AlGa₄In₃Sb₈ (Pm, #6), Pb incorporated on the In sublattice (Pb_In) (site 1 of 3), 1 in 6
functional: r2SCAN+rVV10+SOC
calculated highest occupied to lowest unoccupied eigenvalue gap: 0.000 eV

AgCuIn2Se2Te2 (C2), neutral Te vacancy, 32-atom cell
functional: vdW-DF-C09
calculated highest occupied to lowest unoccupied eigenvalue gap: 0.054 eV

Sn₄CaSe₅ (Immm, #71)
functional: TM
calculated highest occupied to lowest unoccupied eigenvalue gap: 0.080 eV

Ga₄InNAs₄ (Cm, #8), neutral As monovacancy (V_As) (site 4 of 4), 30-atom cell
functional: r2SCAN meta-GGA
remark: doubtful: the moment doesn't fit the electron count, so bands are partly filled on this k-mesh
calculated highest occupied to lowest unoccupied eigenvalue gap: 0.000 eV

M-type gadolinium orthotantalate, Rh incorporated on the Ta sublattice (Rh_Ta), 1 in 4
functional: HSE06 hybrid DFT
calculated highest occupied to lowest unoccupied eigenvalue gap: 1.664 eV
net spin magnetisation per cell: 30 Bohr magnetons
maximum site-projected spin moment: 6.941 Bohr magnetons

B1 neodymium monophosphide, Sc incorporated on the Nd sublattice (Sc_Nd), 1 in 16
functional: DFT (PBEsol)
calculated highest occupied to lowest unoccupied eigenvalue gap: 0.000 eV

HgKC₂N₂I (Cmcm, #63), Ba incorporated on the K sublattice (Ba_K), 1 in 6
functional: r2SCAN meta-GGA
calculated highest occupied to lowest unoccupied eigenvalue gap: 0.000 eV

HfS3 (P21/m), Co substituting for Hf, 1 in 8
functional: HSE06 hybrid DFT
calculated highest occupied to lowest unoccupied eigenvalue gap: 0.396 eV
net spin magnetisation per cell: 1 Bohr magnetons
maximum site-projected spin moment: 2.150 Bohr magnetons